First-principles data

Compound, Method, Remark, Electron barrier [eV], Hole barrier [eV]
"AlB2-type YSi2(11-20) deposited on CaCl2(100), coincidence cell 4", r²SCAN+rVV10 with HSE06 band edges, this method failed a lab check: a barrier's change between two metals on one substrate, 2.42, 4.62
hexagonal NbN(10-11) deposited on GdScO3(001), r²SCAN+rVV10 with HSE06 band edges, this method failed a lab check: a barrier's change between two metals on one substrate; 4f levels left out, 2.22, 4.06
HfIr3(111) deposited on NaScO2(0001), r²SCAN+rVV10 with HSE06 band edges, this method failed a lab check: a barrier's change between two metals on one substrate, 4.98, 0.805
Hf on InGaAs2(110), r²SCAN with HSE06 band edges, this method failed a lab check: a barrier's change between two contacts on one III–V crystal; this method failed a lab check: a barrier's change between two nitrides or other such compounds on Si or Ge, -0.0524, 0.571
Fm-3m Pd(100) on P4/nbm BaAl2Te4(100), r²SCAN+rVV10 with HSE06 band edges, this method failed a lab check: a barrier's change between two metals on one substrate, 0.488, 1.52
Fm-3m ZrN(100) on F-43m BP(100), r²SCAN+rVV10 with HSE06 band edges, this method failed a lab check: a barrier's change between two metals on one substrate, 1.21, 0.743
single-layer arsenene/graphite interface, r²SCAN+rVV10 with HSE06 band edges, "this method failed a lab check: a barrier's change between two contacts, against spectra", 1.03, 1.07
Ag(111) deposited on CaWO4(101), r²SCAN+rVV10 with HSE06 band edges, this method failed a lab check: a barrier's change between two metals on one substrate, 2.18, 3.40
P6/mmm LaCu2(0001) on P63/mmc Zr2N2S(0001), r²SCAN+rVV10 with HSE06 band edges, this method failed a lab check: a barrier's change between two metals on one substrate, -0.224, 1.66
HfTe2(0001) deposited on ZnP2(001), r²SCAN+rVV10 with HSE06 band edges, this method failed a lab check: a barrier's change between two metals on one substrate, 1.66, 0.465
Rh2Si/InP(110) metal-semiconductor junction, r²SCAN with HSE06 band edges, this method failed a lab check: a barrier's change between two contacts on one III–V crystal; this method failed a lab check: a barrier's change between two nitrides or other such compounds on Si or Ge, 0.163, 1.17
Ag(111) deposited on BaNb2O6(010), r²SCAN+rVV10 with HSE06 band edges, this method failed a lab check: a barrier's change between two metals on one substrate, 0.424, 3.92